hydroxyl-terminated α-Al2O3(0001) at a bridging OH coverage of 15.3 nm⁻², Al atom (bonded to Cl, and to O of the surface) of intact adsorbed AlCl, surface coverage 0.73 nm⁻² by r2SCAN on r2SCAN+rVV10 geometries (remark: partly dissociated, with a bond stretched by over 18%) → Bader charge of Al (ground state) 0.95 e, Bader charge of Al (with the core hole, counting its charge) 1.38 e, adsorbate's gain of Bader electrons with the core hole (which overstates the charge transfer) 0.36